Computed values

We ran PBEsol on intermetallic Y2Ga (space group No. 140) and found that its bulk resistivity × MFP, basal plane is 16.18 10⁻¹⁶ Ω m², its out-of-plane (c-axis) ρλ product is 12.18 10⁻¹⁶ Ω m² and its Poisson's ratio (Voigt–Reuss–Hill average) is 0.371.
We ran r²SCAN on intermetallic WRu2Ga (space group No. 123) and found that its bulk resistivity × MFP, basal plane is 6.395 10⁻¹⁶ Ω m² and its out-of-plane (c-axis) ρλ product is 51.51 10⁻¹⁶ Ω m².
We ran PBEsol on Nb (+2% biaxial strain in (001), no Poisson relaxation) and found that its bulk resistivity × MFP, basal plane is 3.985 10⁻¹⁶ Ω m², its out-of-plane (c-axis) ρλ product is 3.887 10⁻¹⁶ Ω m², its strain energy Es is 17.10 meV atom⁻¹ and its average in-plane stress (σxx + σyy)/2 (tensile > 0) is 7.273 GPa.
When intermetallic PdAu (space group No. 164) is calculated with PBEsol, the bulk resistivity × MFP, basal plane is 7.338 10⁻¹⁶ Ω m² and the out-of-plane (c-axis) ρλ product is 14.27 10⁻¹⁶ Ω m².
We ran PBEsol on intermetallic TaTi3 (space group No. 139) and found that its bulk resistivity × MFP, basal plane is 6.564 10⁻¹⁶ Ω m² and its out-of-plane (c-axis) ρλ product is 5.414 10⁻¹⁶ Ω m².
When intermetallic Y3Cd2Ag (space group No. 123) is calculated with PBEsol, the bulk resistivity × MFP, basal plane is 14.11 10⁻¹⁶ Ω m², the out-of-plane (c-axis) ρλ product is 17.27 10⁻¹⁶ Ω m², the Poisson's ratio (Voigt–Reuss–Hill average) is 0.313, the aggregate compressional wave velocity VP is 3.939 km s⁻¹, the polycrystalline shear wave velocity is 2.054 km s⁻¹ and the Debye temperature from elastic wave velocities is 235.9 K.
We ran PBEsol on intermetallic BaMgCu (space group No. 129) and found that its bulk resistivity × MFP, basal plane is 12.47 10⁻¹⁶ Ω m², its out-of-plane (c-axis) ρλ product is 20.99 10⁻¹⁶ Ω m², its Poisson's ratio (Voigt–Reuss–Hill average) is 0.261, its aggregate compressional wave velocity VP is 2.760 km s⁻¹, its polycrystalline shear wave velocity is 1.571 km s⁻¹ and its Debye temperature from elastic wave velocities is 170.6 K.
We ran r2SCAN+rVV10 on nickel silicide (NiSi2) (space group No. 225) (biaxial ε∥ = +2%, (001) plane) and found that its bulk resistivity × MFP, basal plane is 13.15 10⁻¹⁶ Ω m², its out-of-plane (c-axis) ρλ product is 15.35 10⁻¹⁶ Ω m², its strain energy Es is 5.412 meV atom⁻¹ and its average in-plane stress (σxx + σyy)/2 (tensile > 0) is 3.189 GPa.
When intermetallic Mo2CuRh (space group No. 139) (fixed Mo2IrRh cell) is calculated with PBEsol, the bulk resistivity × MFP, basal plane is 5.883 10⁻¹⁶ Ω m² and the out-of-plane (c-axis) ρλ product is 9.684 10⁻¹⁶ Ω m².
We ran r²SCAN on barium zinc antimonide (BaZn2Sb) (space group No. 99) and found that its bulk resistivity × MFP, basal plane is 28.47 10⁻¹⁶ Ω m² and its out-of-plane (c-axis) ρλ product is 19.39 10⁻¹⁶ Ω m².
We ran r²SCAN on intermetallic Al2Y (space group No. 139) (fixed Mg2Y cell) and found that its bulk resistivity × MFP, basal plane is 9.353 10⁻¹⁶ Ω m² and its out-of-plane (c-axis) ρλ product is 14.42 10⁻¹⁶ Ω m².
When nickel silicide (Ni3Si) (space group No. 139) is calculated with r²SCAN, the bulk resistivity × MFP, basal plane is 12.48 10⁻¹⁶ Ω m² and the out-of-plane (c-axis) ρλ product is 5.215 10⁻¹⁶ Ω m².
When intermetallic Ta2Ti2Ru (space group No. 139) is calculated with PBEsol, the bulk resistivity × MFP, basal plane is 5.402 10⁻¹⁶ Ω m², the out-of-plane (c-axis) ρλ product is 23.10 10⁻¹⁶ Ω m², the Poisson's ratio (Voigt–Reuss–Hill average) is 0.323, the aggregate compressional wave velocity VP is 4.959 km s⁻¹, the polycrystalline shear wave velocity is 2.538 km s⁻¹ and the Debye temperature from elastic wave velocities is 334.6 K.
When intermetallic Ru5Cu (space group No. 189) is calculated with PBEsol, the bulk resistivity × MFP, basal plane is 10.56 10⁻¹⁶ Ω m², the out-of-plane (c-axis) ρλ product is 8.430 10⁻¹⁶ Ω m², the Poisson's ratio (Voigt–Reuss–Hill average) is 0.301, the aggregate compressional wave velocity VP is 6.491 km s⁻¹, the polycrystalline shear wave velocity is 3.465 km s⁻¹ and the Debye temperature from elastic wave velocities is 489.5 K.
When intermetallic YNiCuZn (space group No. 160) is calculated with r²SCAN, the bulk resistivity × MFP, basal plane is 8.298 10⁻¹⁶ Ω m² and the out-of-plane (c-axis) ρλ product is 16.99 10⁻¹⁶ Ω m².
We ran PBEsol on calcium copper silicide (Ca2Cu3Si) (space group No. 166) and found that its bulk resistivity × MFP, basal plane is 15.80 10⁻¹⁶ Ω m², its out-of-plane (c-axis) ρλ product is 9.818 10⁻¹⁶ Ω m², its Poisson's ratio (Voigt–Reuss–Hill average) is 0.278, its aggregate compressional wave velocity VP is 5.214 km s⁻¹, its polycrystalline shear wave velocity is 2.890 km s⁻¹ and its Debye temperature from elastic wave velocities is 376.0 K.
We ran PBEsol on intermetallic CaLa (space group No. 187) and found that its bulk resistivity × MFP, basal plane is 20.38 10⁻¹⁶ Ω m² and its out-of-plane (c-axis) ρλ product is 11.62 10⁻¹⁶ Ω m².
When BaLaTe2 (space group R-3m) is calculated with r²SCAN, the bulk resistivity × MFP, basal plane is 23.13 10⁻¹⁶ Ω m² and the out-of-plane (c-axis) ρλ product is 25.02 10⁻¹⁶ Ω m².
When TiAgIn (space group P63/mmc) is calculated with PBEsol, the bulk resistivity × MFP, basal plane is 27.53 10⁻¹⁶ Ω m², the out-of-plane (c-axis) ρλ product is 4.788 10⁻¹⁶ Ω m², the Poisson's ratio (Voigt–Reuss–Hill average) is 0.307, the aggregate compressional wave velocity VP is 4.647 km s⁻¹, the polycrystalline shear wave velocity is 2.453 km s⁻¹ and the Debye temperature from elastic wave velocities is 310.8 K.
When Mo (+3% strain along the [001] axis, no transverse cell relaxation) is calculated with AM05, the bulk resistivity × MFP, basal plane is 6.112 10⁻¹⁶ Ω m², the out-of-plane (c-axis) ρλ product is 6.125 10⁻¹⁶ Ω m², the strain energy Es is 20.85 meV atom⁻¹ and the uniaxial stress (+ tensile, − compressive) is 13.89 GPa.
When yttrium nickel phosphide (YNiP2) (space group No. 119) is calculated with r²SCAN, the bulk resistivity × MFP, basal plane is 17.20 10⁻¹⁶ Ω m² and the out-of-plane (c-axis) ρλ product is 13.90 10⁻¹⁶ Ω m².
We ran PBEsol on L10 PdCd and found that its bulk resistivity × MFP, basal plane is 14.66 10⁻¹⁶ Ω m² and its out-of-plane (c-axis) ρλ product is 8.188 10⁻¹⁶ Ω m².
When As1 C1 Ti2 (space group No. 160) is calculated with r²SCAN, the bulk resistivity × MFP, basal plane is 11.31 10⁻¹⁶ Ω m² and the out-of-plane (c-axis) ρλ product is 8.152 10⁻¹⁶ Ω m².
We ran PBEsol on intermetallic BaCa2LaIr (space group No. 123) and found that its bulk resistivity × MFP, basal plane is 21.39 10⁻¹⁶ Ω m², its out-of-plane (c-axis) ρλ product is 27.26 10⁻¹⁶ Ω m², its Poisson's ratio (Voigt–Reuss–Hill average) is 0.281, its aggregate compressional wave velocity VP is 3.432 km s⁻¹, its polycrystalline shear wave velocity is 1.893 km s⁻¹ and its Debye temperature from elastic wave velocities is 190.0 K.
When intermetallic Nb4MoAl (space group No. 123) is calculated with PBEsol, the bulk resistivity × MFP, basal plane is 10.63 10⁻¹⁶ Ω m², the out-of-plane (c-axis) ρλ product is 22.52 10⁻¹⁶ Ω m², the Poisson's ratio (Voigt–Reuss–Hill average) is 0.342, the aggregate compressional wave velocity VP is 5.814 km s⁻¹, the polycrystalline shear wave velocity is 2.848 km s⁻¹ and the Debye temperature from elastic wave velocities is 372.1 K.
We ran r²SCAN on intermetallic MoPt3 (space group No. 139) and found that its bulk resistivity × MFP, basal plane is 7.528 10⁻¹⁶ Ω m² and its out-of-plane (c-axis) ρλ product is 14.64 10⁻¹⁶ Ω m².
We ran r²SCAN on intermetallic ZnAg (space group No. 166) (fixed AuAg cell) and found that its bulk resistivity × MFP, basal plane is 8.854 10⁻¹⁶ Ω m² and its out-of-plane (c-axis) ρλ product is 9.030 10⁻¹⁶ Ω m².
We ran PBEsol on strontium magnesium palladium silicide (SrMgPdSi2) (space group No. 119) and found that its bulk resistivity × MFP, basal plane is 18.27 10⁻¹⁶ Ω m², its out-of-plane (c-axis) ρλ product is 16.89 10⁻¹⁶ Ω m², its Poisson's ratio (Voigt–Reuss–Hill average) is 0.246, its aggregate compressional wave velocity VP is 5.606 km s⁻¹, its polycrystalline shear wave velocity is 3.254 km s⁻¹ and its Debye temperature from elastic wave velocities is 401.0 K.
We ran PBEsol on intermetallic PtAg (space group No. 187) and found that its bulk resistivity × MFP, basal plane is 7.330 10⁻¹⁶ Ω m² and its out-of-plane (c-axis) ρλ product is 12.89 10⁻¹⁶ Ω m².
When intermetallic SrMgNiGa (space group No. 160) is calculated with r²SCAN, the bulk resistivity × MFP, basal plane is 12.03 10⁻¹⁶ Ω m² and the out-of-plane (c-axis) ρλ product is 46.77 10⁻¹⁶ Ω m².
We ran r²SCAN on ordered Ba0.5Sr0.5Ga (space group No. 123) and found that its bulk resistivity × MFP, basal plane is 13.07 10⁻¹⁶ Ω m² and its out-of-plane (c-axis) ρλ product is 39.55 10⁻¹⁶ Ω m².
We ran PBEsol on gold indium tin antimonide (Au2In2SnSb) (space group No. 160) and found that its bulk resistivity × MFP, basal plane is 14.07 10⁻¹⁶ Ω m², its out-of-plane (c-axis) ρλ product is 15.28 10⁻¹⁶ Ω m², its Poisson's ratio (Voigt–Reuss–Hill average) is 0.430, its aggregate compressional wave velocity VP is 3.037 km s⁻¹, its polycrystalline shear wave velocity is 1.067 km s⁻¹ and its Debye temperature from elastic wave velocities is 124.7 K.